DFT results

PBEsol run on W diffusion along the Σ13 (31-40)[0001] symmetric tilt grain boundary in hcp Ru (remark: the same calculation in r2SCAN missed its lab check) finished: E(substitutional W) − E(most stable W state there) = 0.00 eV, relative stability of the W_Ru–V_Ru pair (energy above the most stable W state there) = 1.50 eV, W interstitial(cy) energy relative to the W ground-state configuration there = 2.45 eV
RPBE run on W transport along the coincidence interface of Rh(111) with TaN(0001) of WC type, Ta-terminated, surface cell ratio 16:13, misorientation 13.9°, ε1 = 1.5% and ε2 = 1.5% in TaN (remark: the same calculation in r2SCAN missed its lab check; an idealized interface) finished: E(substitutional W) − E(most stable W state there) = 0.00 eV
r2SCAN run on W migration along a Σ3 [11̄0](111) symmetric tilt boundary of bcc-Mo (remark: this method missed its lab check) finished: E(substitutional W) − E(most stable W state there) = 0.00 eV, relative stability of the W_Mo–V_Mo pair (energy above the most stable W state there) = 1.11 eV, W interstitial(cy) energy relative to the W ground-state configuration there = 1.15 eV